{"formula": "a Si vacancy near the interface of HfO2 on Si(001)", "case": "0.3 Å into the Si from interface 1, the upper (001) face of Si against HfO2, at a site bonded to 2 O + 2 Si, Fermi level at the VBM of Si, against Si", "xc": "DFT-r2SCAN", "remark": "one site in one model; includes a wider rearrangement of the stack; not checked against measurements", "formation energy (q = 0) [eV]": 2.75}
{"formula": "TiRu", "sg": "Pm-3m", "case": "neutral Ti-site vacancy (VTi), element-rich limits at μ_i = μ_i(pure element) or where a vacancy formation energy reaches zero, other compounds neglected", "xc": "RPBE on r2SCAN geometries", "remark": "not checked against measurements", "formation energy under Ru-rich conditions [eV]": 1.90, "formation energy under Ti-rich conditions [eV]": 3.38}
{"formula": "atomic C on C-precovered Mo(110) (8.9 C/nm²)", "case": "in-plane cell area 1.12 nm²", "xc": "optB88-vdW//rev-vdW-DF2", "remark": "the same calculation in rev-vdW-DF2 missed its lab check on clean surfaces; the surface itself rearranges; the layer rearranges into a higher form than its reference, and a lower one may exist; the layer has a lower arrangement that the search missed; may include a further rebuilding of the surface", "formation energy referenced to gas-phase CH4 and H2 [eV]": 0.93, "change in adsorbate binding energy from the clean surface (positive = weakened, negative = strengthened) [eV]": 0.01}
{"formula": "single N-for-O substitution in amorphous-phase InGaZnO4", "case": "O site originally coordinated by Ga (2.02 Å) and three In (2.11, 2.16, 2.29 Å), E_F at the CBM, referenced to ½N2 and ½O2", "xc": "HISS", "remark": "a learned potential made the glass; not checked against measurements, and a related check on crystals missed; one site in one model; includes a lasting rearrangement of the glass", "defect formation energy, q = +1 [eV]": 6.46}